Simulation summary

Crystal	Space group	Case	Theory	Remark	Result
β-Ga₂O₃	-	Zn_Ga-Ca_Ga, charge -1, spin 1/2, on the Ga site with 4 O at a mean 1.84 Å and the Ga site with 6 O at a mean 2.00 Å, about C1 symmetry, nucleus: Ga with 4 O at 1.81 to 1.86 Å, 1.86 Å from the atom with the most spin	DFT-HSE06	-	C_Q(⁶⁹Ga) 29.1 MHz; quadrupolar asymmetry parameter η_Q 0.87; spin-up minus spin-down electron count in the atom's Voronoi cell -0.005 electrons; atomic s spin population ρ_s (PAW sphere) -0.005 electrons; spin-up minus spin-down p occupation in the atom's PAW sphere -0.010 electrons; N_d↑ − N_d↓ in the atom's PAW sphere 0.005 electrons
hexagonal BN	-	Va_B-O_N, at the measured lattice, charge 0, spin 1, about C2v symmetry	DD-PBE0 on HSE06 geometries	-	combined contribution of all boron atoms to the net spin magnetisation 0.04 electrons; combined contribution of all nitrogen atoms to the net spin magnetisation 1.93 electrons; combined contribution of all oxygen atoms to the net spin magnetisation 0.04 electrons
Zn_Hf point defect close to the interface of amorphous HfO₂ on amorphous InGa₃Zn₂O₈	-	2.5 Å into the amorphous HfO2 from interface 2, at a site bonded to 6 O, Fermi level at the VBM of amorphous InGa3Zn2O8, against hcp Zn and hcp Hf	HISS	one site in one model; includes a wider rearrangement of the stack; not converged with the cell's size; a hybrid's energy for a metal is a doubtful reference; not checked against measurements	defect formation energy in charge state 0 8.37 eV
one adsorbed titanium atom at a step with a triangular microfacet (B type) on the (111) surface of palladium	-	-	transition-state theory on RPBE with PBEsol's prefactor	the same calculation in r2SCAN+rVV10 missed its lab check on barriers; the adatom is metastable, as it's lower once it enters or rearranges the surface; the saddle is unconfirmed; the slab's magnetism may be an artefact; the prefactor is assumed, and may be tenfold off	Γ_ex per path for step descent at 25 °C 1.8e+11 s⁻¹
am-Al₂O₃ with a surface OH concentration of 7.2 per nm²	-	C atom (bonded to H and 2 C, and to Al of the surface) of adsorbed MgCp2 (with a ligand detached from its metal), coverage 0.90 per nm²	r2SCAN on r2SCAN+rVV10 geometries	one small patch, and a learned potential made the glass; the surface is metastable, as it has a lower form; partly dissociated, with a bond stretched by over 18%; a bond of the surface opens	Bader effective charge of carbon in the ground state -0.52 e; atoms-in-molecules (AIM) charge on C with the core vacancy present and its charge counted -1.38 e; number of electrons gained by the adsorbate on core-hole formation from Bader analysis, which overestimates the charge transfer 0.15
c-Si	-	Se_Si-Au_Si, charge +1, spin 1, about C3v symmetry, nucleus: Si with 3 Si at 2.33 to 2.34 Å and 1 Au at 2.40 Å, 2.4 Å from the atom with the most spin, mean of 3 alike	DD-PBE0 on HSE06 geometries	the ground state is unsure	spin-up minus spin-down electron count in the atom's Voronoi cell 0.241 electrons
α-quartz SiO₂(0001) with 9.7 geminal silanols per nm² after substituting Cl for 6.3 OH per nm²	-	one impact of a neutral 25 eV Ar atom, incident along the normal, on a line that passes 1.52 Å from Cl 0.7 Å above the top and 1.33 Å from O 2.2 Å below the top, slab at 0 K, at the moment of the greatest force on the projectile	DFT-r2SCAN	not checked against measurements; one trajectory, not a mean	potential energy relative to the slab at rest and the projectile at infinity 10.15 eV
clean (111) surface of iridium	-	F atom (bonded to Ir of the surface) of reacted SF4 (split into F3S (on Ir) and F (on Ir)), coverage 0.98 per nm²	r2SCAN ΔSCF on r2SCAN+rVV10 geometries	not checked against measurements; other products may be lower	ΔE_B(F 1s) + Φ(adsorbate-free surface), relative to the average over 4 F bonded to S in gaseous SF₄ -6.69 eV; initial-state part of the F 1s shift (relative to F bonded to S in gaseous SF4, a mean over 4 such atoms, after adding the adsorbate-free surface's work function) -2.67 eV; final-state (screening) part of the F 1s shift (relative to F bonded to S in gaseous SF4, a mean over 4 such atoms, after adding the adsorbate-free surface's work function) -4.02 eV
InAs	#216	in uniaxial strain normal to (111), lateral lattice held	DFT-r2SCAN	-	stored elastic energy at 1.2% elongation 1.4 meV per atom; stored elastic energy at 3% elongation 8.4 meV per atom; stored elastic energy at 6% elongation 32.1 meV per atom; stored elastic energy at 9% elongation 68.6 meV per atom; stored elastic energy at 12% elongation 114.8 meV per atom; stored elastic energy at 15% elongation 166.8 meV per atom
(001)Si/HfO₂ structure	-	Hf atom (bonded to 7 O at 2.06 to 2.23 Å; bonded to the added O; 2.3 Å into the amorphous HfO2 from the interface) at a Si dangling bond (backed by three Si) with added O (charge -1; 0.1 Å into the amorphous HfO2 from the interface) in a stack	r2SCAN ΔSCF on HSE06 geometries	atoms' shifts narrowly missed their lab check; one small model of the interface; the frozen core made Hf's shifts 21% too large in test molecules	XPS binding-energy shift of Hf 4f from the same atom's defect-free value -0.27 eV
a-In-Zn-O (cation ratio In:Zn = 1:5)	-	O atom (bonded to 1 In and 3 Zn; 3.87 Å from the defect) at interstitial H (charge -1; as H on metal; nearest metals Zn at 1.6 Å, Zn at 1.8 Å, Zn at 2.2 Å, Zn at 3.3 Å and Zn at 3.3 Å)	LAK on r2SCAN geometries	such values missed their lab check; a learned potential made the glass; usually not the lowest form at this charge; includes a lasting rearrangement of the glass	oxygen-17 quadrupolar coupling C_Q -1.80 MHz
the product complex of the gas-phase silylation Zn(C2H5)2 + Si2Cl6 → Zn(SiCl3)(C2H5) + SiCl3CH2CH3	-	singlet	ωB97X-D3(BJ)	-	zinc–carbon distance for the bond that the reaction cleaves 4.85 Å; Zn–C Mayer BO (bond cleaved in the reaction) 0.00; scissile Si–Si bond distance 4.49 Å; Mayer bond order of the Si-Si bond cleaved in the reaction 0.00; distance between the Zn and Si atoms that become bonded in the reaction 2.35 Å; Mayer bond order of the new Zn–Si bond made by the reaction 0.84